Simulation summary

Within GGA-PBEsol, the Fe interstitial in diamond cubic Si (charge q = 0, 2S = 2) (remark: from a small supercell, whose images affect the defect strongly) is found to have a d(Fe–Si) for the 4 closest Si atoms of 2.39 Å, a harmonic iron–silicon stretch constant for the 4 closest silicon atoms of 3.1 eV/Å², a Fe–Si distance (5th to 10th nearest Si atoms) of 2.71 Å and a bond-stretching force constant k between Fe and its 5th through 10th closest Si atoms of 0.7 eV/Å².